Simulation summary

- Br₂Ca₂ClFILi (P2₁/m, monoclinic): r²SCAN+rVV10 shear elastic modulus 11 GPa, elastic modulus 29 GPa
- AgO₆ScSrTe (P2₁, monoclinic): r2SCAN calculated density 6.16 g cm⁻³, cohesive energy Ec 4.99 eV/atom
- CePd4Al8 (I4/mmm): r2SCAN (remark: the magnetic order is undecided) site magnetic moment (max.) 0.96 μB, Js 0.00 T, abs(P(EF)) 0.00 %
- (110) NbS₄Tl₃ surface (Fdd2, orthorhombic): r²SCAN+rVV10 ionization potential 5.09 eV
- LaAuSn (F-43m): r2SCAN calculated bandgap 0.26 eV
- (110) Al₂NiRh surface (Fm-3m, cubic): RPBE RPBE ΔE_ads(*H) -0.20 eV
- magnesium metagermanate (MgGeO₃) (P-31c, trigonal): r2SCAN incompressibility 176 GPa; vs measured: MgGeO3 (ilmenite, R-3): bulk modulus = 195 GPa (powder, isothermal, diamond anvil cell XRD)
- C₄Hf₂NbTa (R-3m, rhombohedral): r²SCAN, for its lowest face γs 1.71 J m-2, work function Φ 3.36 eV
- (001) CaLi₄O surface (P4/nmm, tetragonal): RPBE RPBE ΔE_ads(*N) -0.64 eV
- Al₅CRbSe₆ (F-43m, cubic): r²SCAN+rVV10 atomic volume 21.9 Å³/atom
- GeTe2 (P-3m1): r²SCAN+rVV10 incompressibility 59 GPa
- Cs4(SO4)Te (Pmc21): HSE06 atomic volume 30.6 Å³/atom
- MoS₄Zn₃ (P-42m, tetragonal): HSE06 formation energy from the elements -0.58 eV/atom
- MnNa₂Pt₃ (R-3m, rhombohedral): r2SCAN site magnetic moment (max.) 4.04 μB, Js 0.00 T, abs(P(EF)) 0.00 %, min(E_non-FM) − EFM -106 meV per magnetic atom
- Al₅Co₂Li₄ (Cmcm, orthorhombic): r2SCAN incompressibility 57 GPa
- CuKLaO₆W (P2₁/m, monoclinic): HSE06 net magnetization 0.00 μB/atom
- ordered Sr₀.₅Ca₀.₅S (R-3m, rhombohedral), start: r²SCAN: GW (G0W0@r²SCAN) calculated bandgap 4.34 eV
- I₈Mg₂Sb₄Si (P3m1, trigonal): HSE06 calculated smallest direct gap 1.35 eV
- MgCr4Pd5Pt2 (P4/mmm): r2SCAN formation energy from the elements -0.37 eV/atom
- Bi₃₁GdO₁₆SSe₃₁ (P4mm, tetragonal): r²SCAN+rVV10 formation energy from the elements -0.80 eV/atom
- Ta6NbVP8 (Cmm2), (023) surface: r2SCAN surface formation energy 2.42 J m-2
- CaTiN2 (P4/nmm): r2SCAN formation energy from the elements -1.64 eV/atom
- (10-10) Pd₃Ti surface (P6₃/mmc, hexagonal): LDA work function Φ 5.23 eV
- Al₁₅As₁₅Ge₂S₁₆Zn₁₆ (R3m, rhombohedral): r²SCANh net magnetization 0.00 μB/atom